Computed values

When FrRbSe3S [Cm] is calculated with HSE (remark: doubtful: it includes the strain energy of another functional's geometry), the energy of mixing from FrRbSe4 and FrRbS4 in the C2/m structure is 11.51 meV/atom.